Computed values

crystal & space group & system & theory & remark & result \\
\hline
PrOBr & P4/nmm & O-on-Br antisite & DD-RSH-CAM & 4f levels left out & donor level (0/+1) above Ev 2.16 eV; donor level (0/+1) below Ec 4.27 eV; acceptor level (-1/0) above Ev 3.04 eV; acceptor level (-1/0) below Ec 3.38 eV \\
(111) Ca3MnN3 surface & Cmcm & outermost layer Ca, subsurface Ca and N, from the bulk band edges & HSE06 & - & ionization potential 3.71 eV \\
KAgO & I4/mmm & Ag vacancy & r2SCAN with HSE06 band edges & - & acceptor level (-1/0) above Ev 1.39 eV; acceptor level (-1/0) below Ec 1.55 eV \\
chalcopyrite MgGeP2 & - & Al-for-Ge substitution, under the most favorable growth conditions for the defect & r2SCAN with HSE06 band edges & - & defect formation energy of the +1 charge state for EF at the valence band edge 1.73 eV; defect formation energy of the 0 charge state for EF at the valence band edge 1.45 eV; defect formation energy of the -1 charge state for EF at the valence band edge 1.50 eV \\
(210) BiSbTe surface & Pnma & outermost layer Te, subsurface Bi, Sb and Te & r2SCAN+rVV10 & - & E_vac − EF 3.82 eV \\
HfZrO4 & Pc & Sc on Hf's site next to Si on Hf's site, an ordered alloy & PBE0 & the host may rearrange around Sc_Hf–Si_Hf(+1) & donor level (0/+1) above Ev 0.92 eV \\
stannite-type Cu2CdSiTe4 & - & P-for-Si substitution & r2SCAN+rVV10 with HSE06 band edges & - & donor level (0/+1) above Ev 0.63 eV; donor level (0/+1) below Ec 0.67 eV; acceptor level (-1/0) above Ev 1.03 eV; acceptor level (-1/0) below Ec 0.27 eV \\
(10-11) Bi2Si3O9 surface & P63/m & outermost layer SiO, subsurface O, from the bulk band edges & HSE06 & - & conduction band minimum below the vacuum level 1.40 eV \\
GaSe1−xSx (x = 0.625) & P63/mmc & random alloy & r2SCAN+rVV10 & - & average first-neighbour Ga–Se interatomic distance 2.44 Å; average first-neighbour Ga–S interatomic distance 2.34 Å \\
ScSiTe3 & P-31m & As on Te's site, in the growth that favours it most & r2SCAN+rVV10 with HSE06 band edges & - & defect formation energy of the 0 charge state for EF at the valence band edge 1.64 eV; defect formation energy of the -1 charge state for EF at the valence band edge 1.76 eV \\
ZnVO3 & Cmcm & (101) surface, ending in ZnVO3 over ZnVO3 & r2SCAN+U & - & shift of the outer Zn atoms toward the vacuum, relative to the slab midplane -0.08 Å; shift of the outer V atoms toward the vacuum, relative to the slab midplane -0.11 Å \\
(100) Sr2NiTeO6 surface & Fm-3m & outermost layer a half layer of Sr2O2, subsurface NiTeO4, Sr2O2 and NiTeO4 & r2SCAN+U & - & filled surface-state level above Ev 0.22 eV; offset of the empty surface band minimum below the bulk CBM 0.21 eV; mean in-plane tensile surface stress 1.5 N/m \\
BaMg2Si2O7 & C2/c & (001) surface, ending in MgO over O, from the bulk band edges & HSE06 & - & conduction band minimum below the vacuum level 0.63 eV \\
InAlAs2 & R3m & Mg-for-In substitution & HSE06 & - & acceptor level (-1/0) above Ev 0.04 eV; acceptor level (-1/0) below Ec 1.34 eV \\
YF3 & Pnma & Au migration by the interstitial mechanism, orthorhombic, charge -1 & HSE06 & - & energy barrier for three-dimensional migration 0.92 eV \\
NiPt4 & I4/m & - & r²SCAN & - & V/N 14.5 Å³/atom \\
chalcopyrite GaAlAs2 & I-42d & As on Ga's site & r2SCAN with HSE06 band edges & further charges may be stable & no-phonon line energy for electron trapping by the defect in charge state +1 1.20 eV; relaxation energy for electron capture in charge state +1 0.17 eV; average phonon energy ⟨ħω⟩ for electron trapping at a defect of charge +1 30 meV; lower bound to the Huang-Rhys S factor for electron capture at a centre in charge state +1 5.7; classical nonradiative multiphonon (NMP) barrier for electron capture in charge state +1 1.54 eV; Eem (radiative e⁻ capture, initial charge +1) 1.03 eV \\
Mo2.5V2.5Si3 & I4/mcm & random alloy & r²SCAN & - & formation energy from the elements -0.53 eV per atom \\
In3Te4 & R-3m & dilute Ba solute & r2SCAN+rVV10 & it replaces In & enthalpy of solution at saturation 1.68 eV; solute misfit volume 20.4 Å³ per solute atom \\
Cd3Te2Se & Cc & V on Cd's site, site 4a at 0 0.08 0, in the growth that favours it most & r2SCAN+rVV10 with HSE06 band edges & - & defect formation energy of the +1 charge state for EF at the valence band edge 0.47 eV; defect formation energy of the 0 charge state for EF at the valence band edge 1.38 eV; defect formation energy of the -1 charge state for EF at the valence band edge 3.72 eV \\
wurtz-stannite Ag2CdGeS4 & - & Ag interstitial migration, ion charge: 1, path: the easiest that leads in all three directions & r2SCAN on a learned potential's paths & - & Em (3D) 0.34 eV \\
La2IrO5 & I4/m & (121) surface, ending in O over O and LaIrO & r²SCAN & - & atom-projected moment m of the Ir atoms closest to the surface 1.14 μ_B \\
LuMoO4 & C2/c & (110) surface, ending in LuO over O & r2SCAN+U & - & shift of the outer O atoms toward the vacuum, relative to the slab midplane 0.29 Å; shift of the outer Lu atoms toward the vacuum, relative to the slab midplane -0.35 Å \\
Cu2MgSnS4 & I-42m & N on S's site & r2SCAN with HSE06 band edges & - & number of unpaired electrons in the 0 charge state 1; number of unpaired electrons in the -1 charge state 0.00 \\
VxCr1−xSi2 (x = 0.722) & P6222 & random alloy & r²SCAN & - & V/N 12.2 Å³/atom \\
Y6ZrO12 & R-3 & (21-31) surface, ending in O (out of 3 O) over 3 O and O, from the bulk band edges & HSE06 & - & conduction band minimum below the vacuum level 5.31 eV \\
SrCuScSe2S & Cmcm & Nd-for-Sr substitution & r2SCAN with HSE06 band edges & further charges may be stable; 4f levels left out & donor level (0/+1) above Ev 1.59 eV; donor level (0/+1) below Ec 0.03 eV \\
SrCa3O4 & Pm-3m & Ca vacancy & r2SCAN with HSE06 band edges & - & spectral width of the emission at T = 300 K (e⁻ capture, initial q = -1) 0.54 eV \\
(201) La2Ni2In surface & P4/mbm & outermost layer Ni, subsurface La & r²SCAN & - & shift of the outer Ni atoms toward the vacuum, relative to the slab midplane -0.51 Å \\
VxRu1−xO2 (x = 0.75) & Pmma & random alloy & r2SCAN+U & The cell didn't keep the structure that is given, since the atoms of one kind of site moved 0.13 Å together, so its values are those of a distorted form & formation energy from the elements -2.15 eV per atom \\
(0001) TiNb4S8 surface & P63/mmc & outermost layer Ti, subsurface 4 S & r²SCAN & - & E_vac − EF 2.17 eV \\
fluorite-type CoSi2 & Fm-3m & neutral Si vacancy, Si-rich & r²SCAN & - & formation energy before geometry optimization 2.70 eV; change in net magnetic moment 0.0 μ_B \\